{"compound": "hydroxylated hexagonal La2O3(0001), with 10.0 OH per nm²", "system": "etch step *La + *OH + HF(g) → *La-F + H2O(g) (HF turning OH into H2O), periodic slab with a lateral area of 1.20 nm²", "method": "rev-vdW-DF2//r²SCAN+rVV10", "remark": "not checked against measurements; a better way to the gas may need less; a higher saddle may lie on the way; the saddle covers only a later part of the step; the surface has many forms, and lower ones may exist; the surface is metastable, as it has a lower form", "overall barrier (largest rise from any state to a later one, desorption included) [eV]": 0.95}
{"compound": "NbB2", "space_group": "P6/mmm", "system": "added Co atom, in a B site, the original B pushed off it", "method": "r2SCAN", "magnetic moment of Co [μB]": 0, "relaxation volume [Å³]": 16.1, "shortest Co-B distance [Å]": 1.91}
{"compound": "amorphous In-Ga oxide (In:Ga = 2:1)", "system": "Ga atom (bonded to 5 O; 3.27 Å from the defect) at interstitial H (charge -1; as a hydroxyl; nearest metals Ga at 2.3 Å, Ga at 2.4 Å, In at 2.6 Å, In at 2.8 Å and Ga at 3.0 Å)", "method": "r2SCAN", "remark": "not checked against measurements; a learned potential made the glass; it may ionize in a larger cell; metals trap two of the electrons, and in HSE06 such forms are almost never as stable as charge +1; includes a lasting rearrangement of the glass; without the cell's charged background, about 0.2 eV higher per unit of positive charge; with the core hole its sign may differ", "initial-state Ga 1s binding-energy shift (relative to its element's mean in the defect-free film) [eV]": -0.42, "initial-state Ga 1s binding-energy shift (relative to the same atom without the defect) [eV]": -0.24}
{"compound": "2×1-reconstructed (100) face of silicon with one hydrogen atom chemisorbed on every dimer atom", "system": "gain peak (mostly the symmetric C-H stretch of CH3 bonded to Al) in the infrared difference spectrum (after less before, reacting groups only, field normal to the surface, 20 cm-1 line width) of the step Si-H* + AlMe3 → Si-AlMe2* + CH4, lateral cell size 1.2 nm²", "method": "r²SCAN+rVV10", "remark": "not checked against measurements; the product may have lower forms", "infrared intensity gained (per cell, as that of one line of the same height) [km/mol]": 3.7}
{"compound": "underdense amorphous InGaZnO4 of density 5.53 g/cm³", "system": "O atom (bonded to 1 Ga and 2 Zn; 2.99 Å from the defect) at two interstitial H from a split H2 (charge 0; as one H on metal and a hydroxyl; the metals nearest to either H are Zn at 1.7 Å, Zn at 1.7 Å, Zn at 2.3 Å, Ga at 2.4 Å and Ga at 2.6 Å)", "method": "HSE06 on r²SCAN geometries", "remark": "such values missed their lab check; a learned potential made the glass", "quadrupole coupling C_Q of ¹⁷O [MHz]": 4.95}
{"compound": "ordered Hf0.5Zr0.5O2", "space_group": "Pc", "system": "H interstitial defect complexed with Sc incorporated on the Hf sublattice, polar orthorhombic phase, Hf and Zr in alternate (001) planes, charge +1, spin 1/2, about C1 symmetry, nucleus: Zr with 7 O at 2.02 to 2.28 Å, 2.28 Å from the atom with the most spin", "method": "r²SCAN on HSE06 geometries", "quadrupole coupling eQVzz/h of ⁹¹Zr [MHz]": -33.4, "net spin on the atom (in its Voronoi cell) [electrons]": -0.009}
{"compound": "Ru-doped Σ13 (510)[001] symmetric tilt GB in fcc Cu", "system": "occupying Cu lattice sites, 3.07 solutes per nm²", "method": "LDA + Landauer transport", "remark": "the same calculation in r2SCAN missed its lab check on pure metals' clean boundaries; what a magnetic solute adds depends strongly on the functional; the functionals differ on the solute's moment; may not be converged; its magnetic state is unsure", "specific resistance of one spin channel alone (spin up) [fΩ m²]": 0.872, "specific resistance of one spin channel alone (spin down) [fΩ m²]": 0.872}
{"compound": "dissociation of adsorbed CH4 into adsorbed CH3 and adsorbed H on the Si-terminated (011) surface of IrSi (b < a < c setting) precovered with 10.2 F per nm²", "system": "simulation cell of 1.57 nm² in the surface plane", "method": "r²SCAN+rVV10//rev-vdW-DF2", "remark": "the same calculation in rev-vdW-DF2 missed its lab check on clean surfaces' barriers; the layer has a lower arrangement that the search missed; the surface itself rearranges; the layer rearranges into a lower form than its reference; the search may have missed a lower arrangement of the layer; may include a further rebuilding of the surface; a reactant or product has no intact minimum", "energy of the transition state relative to the gas-phase reactant [eV]": 0.86, "energy of the transition state less that on the clean surface, both relative to the gas [eV]": 0.11}
{"compound": "WCl5 on unpassivated GaAs(110)", "system": "associative (non-dissociative) adsorption at 0.74 nm⁻²", "method": "r²SCAN+rVV10", "net Bader charge on the adsorbate [e]": -0.44, "vacuum level shift on adsorption [eV]": 0.40, "magnitude of the adsorbate's Hirshfeld spin moment [μB]": 1.03}
{"compound": "CoH(PF3)4 adsorbed on Si-terminated CoSi2(111) precovered with 5.4 Cl per nm²", "system": "1.49 nm² cell", "method": "optB88-vdW//rev-vdW-DF2", "remark": "the same calculation in rev-vdW-DF2 missed its lab check on clean surfaces", "adsorption energy (negative if bound) [eV]": -1.02, "change in adsorption energy from the clean surface (positive if weaker) [eV]": -0.28}
{"compound": "Br-substituted γ-InSe (R3m, 3.12% Br on the Se site, 5.3×10²⁰ cm⁻³)", "system": "layered bulk, periodic neutral impurities, site with 3 In neighbors in the layer's upper half (z), cell held at the host r2SCAN+rVV10 lattice, point group 3m at the dopant, SOC neglected", "method": "TASK on r²SCAN+rVV10 geometries", "remark": "the same calculation in HSE06 missed its lab check; another form is close in energy, and other methods may prefer it; the sampled k-points may miss some valleys", "rise of the absorption edge (undoped host with as many electrons in jellium) [eV]": 0.813, "optical effective mass (undoped host with as many electrons in jellium) [m_e]": 0.392, "unscreened plasma energy (undoped host with as many electrons in jellium) [eV]": 1.37}
{"compound": "SiO2 on the (0001) and (000-1) surfaces of 4H-SiC", "system": "Si atom (bonded to 3 O at 1.60 to 1.66 Å and 1 C at 2.03 Å; 1.2 Å from the defect's centre; 1.1 Å into the amorphous SiO2 from the interface at the C face (000-1) of 4H-SiC) at an O vacancy (charge 0; 0.7 Å into the amorphous SiO2 from the interface at the C face (000-1) of 4H-SiC) in a stack", "method": "r²SCAN ΔSCF on HSE06 geometries", "remark": "atoms' shifts narrowly missed their lab check; one small model of the interface; the frozen core made Si's shifts 12% too large in test molecules; includes this model's interface dipole", "core-level Si 2p binding-energy shift (relative to the mean line inside the 4H-SiC without the defect) [eV]": 1.98}
{"compound": "hydroxylated monoclinic-phase HfO2(-111) at 2.3 terminal plus 2.3 bridging OH per nm²", "system": "reaction O-H* + SiH2(NHtBu)2 → O-SiH2(NHtBu)* + tBuNH2 (first ligand exchange), periodic cell with a 1.31 nm² cross section", "method": "r²SCAN+rVV10", "length of the new Si-O bond in the product [Å]": 1.64}
{"compound": "m-ZrO2", "system": "Ta incorporated on the Zr sublattice complexed with La incorporated on the Zr sublattice, charge -1, spin 1/2, about C1 symmetry, nucleus: Ta with 7 O at 1.99 to 2.25 Å, part of the defect and with the most spin", "method": "DD-PBE0 on HSE06 geometries", "remark": "transition-metal guests' couplings missed their lab check; the orbital term is left out, and may be large; the isotropic part lacks core polarization", "axial ¹⁸¹Ta hyperfine coupling b (A∥ = a + 2b) [MHz]": -64.6}
{"compound": "gas-phase protolysis WH2Cp2 + CH3CH2OH → WH2(CH3CH2O)Cp + CpH", "method": "ωB97M-V//ωB97X-D3(BJ)", "remark": "this method missed its lab check on transition metals' reaction enthalpies", "reaction enthalpy at 298 K [kJ/mol]": 122.1, "Gibbs energy of reaction at 100 °C and 1 bar [kJ/mol]": 108.1, "Gibbs energy of reaction at 200 °C and 1 bar [kJ/mol]": 105.1, "Gibbs energy of reaction at 300 °C and 1 bar [kJ/mol]": 102.2, "Gibbs energy of reaction at 400 °C and 1 bar [kJ/mol]": 99.4}
{"compound": "reaction 13 Al(CH3CH(CH2)CH3)3(g) + 3 [CuI]3(g) → Cu9Al4(s) + 9 Al(CH3CH(CH2)CH3)2I(g) + 21 CH3C(CH2)CH3(g) + 21/2 H2(g)", "method": "r²SCAN+rVV10//rev-vdW-DF2", "remark": "this method missed its lab check, putting depositions too far uphill", "electronic reaction energy [eV]": 3.24, "reaction free energy with each gas at 1 bar (200 °C) [eV]": -16.90, "reaction free energy with each gas at 1 bar (300 °C) [eV]": -20.49, "reaction free energy with each gas at 1 bar (400 °C) [eV]": -24.10}
{"compound": "TiSi", "space_group": "Pnma", "system": "vacancy-mediated migration of Nb, replacing titanium, paired with a titanium vacancy, axes b < c < a, rich limits from the pure elements or spontaneous vacancy formation, competing compounds not considered", "method": "optB86b-vdW on r²SCAN geometries", "remark": "the same calculation in r2SCAN missed its lab check; diffusion in real samples may be far faster", "activation energy of diffusion with equilibrium vacancies (Ti-rich) [eV]": 6.91, "activation energy of diffusion with equilibrium vacancies (Si-rich) [eV]": 5.36}
{"compound": "Ru2Al3", "space_group": "I4/mmm", "system": "vacancy-mediated migration of Be, at an Al lattice site with a paired Al vacancy, rich limits bounded by the pure elements or by spontaneously forming vacancies, no competing compounds included", "method": "PBEsol on r²SCAN geometries", "remark": "the same calculation in r2SCAN missed its lab check; diffusion in real samples may be far faster", "activation energy of diffusion with equilibrium vacancies (Ru-rich) [eV]": 2.98, "activation energy of diffusion with equilibrium vacancies (Al-rich) [eV]": 4.09}
{"compound": "Ru(chd)(CO) adsorbed on Al/Ru-terminated RuAl(110)", "system": "chd: 1,3-cyclohexadiene", "method": "optB88-vdW//rev-vdW-DF2", "remark": "the same calculation in rev-vdW-DF2 missed its lab check", "formation energy (against Ru(s), CH4(g), H2O(g) and H2(g)) [eV]": 6.29}
{"compound": "monoclinic Ga2O3", "system": "Si incorporated on the Ga sublattice complexed with Ca incorporated on the Ga sublattice, energetically preferred configuration in each charge state", "method": "HSE06", "remark": "the supercell may bias an open shell's anisotropy; not checked against measurements", "transition level above the valence band top at a hydrostatic volume change of -1.5% (+1/0) [eV]": 0.494, "transition level above the valence band top at a hydrostatic volume change of +1.5% (+1/0) [eV]": 0.525, "transition level above the valence band top at -2% biaxial strain in the (001) plane (+1/0) [eV]": 0.507, "transition level above the valence band top at +2% biaxial strain in the (001) plane (+1/0) [eV]": 0.426, "transition level above the valence band top at -1% strain under uniaxial stress along [100] (+1/0) [eV]": 0.504, "transition level above the valence band top at +1% strain under uniaxial stress along [100] (+1/0) [eV]": 0.506}
{"compound": "monoclinic-phase (001) HfO2 on top of a-SiO2", "system": "O atom (bonded to 4 Hf at 2.17 to 2.24 Å; 3.1 Å from the defect's centre; 2.6 Å into the monoclinic HfO2 from the interface) at an O vacancy (charge -1; spin moment 1 μB; 0.8 Å into the monoclinic HfO2 from the interface) in a stack", "method": "PBEsol ΔSCF on HSE06 geometries", "remark": "atoms' shifts narrowly missed their lab check; one small model of the interface", "initial-state part of the O 1s shift (relative to the mean line inside the monoclinic HfO2 without the defect) [eV]": -0.24, "final-state (screening) part of the O 1s shift (relative to the mean line inside the monoclinic HfO2 without the defect) [eV]": 0.00}
{"compound": "bare (100) face of Ta", "system": "recoil ejection of Ta from the surface, primary knock-on atom: outermost Ta with 9 Ta–Ta bonds to the surface, 9.841 eV along the outward normal, 0.87 nm² simulation cell, 0 K, one trajectory", "method": "r²SCAN molecular dynamics", "gain in potential energy (at 185.53 fs) [eV]": 8.44, "gain in potential energy (at 233.53 fs) [eV]": 8.64, "gain in potential energy (at 293.53 fs) [eV]": 9.23}
{"compound": "Ru", "space_group": "Fm-3m", "system": "in biaxial tension in (110), equal strains in the plane, free along its normal", "method": "r2SCAN", "strain normal to the plane (at 0.8% biaxial strain) [%]": -0.4, "strain normal to the plane (at 2% biaxial strain) [%]": -1.1}
{"compound": "H2O + Hf(OH)3(NHHf(OH)3) → Hf(OH)3(NH2) + Hf(OH)4 (in water)", "system": "undissociated solutes at 1 mol L⁻¹ in pure water, no explicit solvent molecules", "method": "PBE0-D3(BJ)/SMD//B3LYP-D4", "remark": "checked against only a few measurements", "Gibbs energy of reaction at 25 °C [kJ/mol]": -59.8}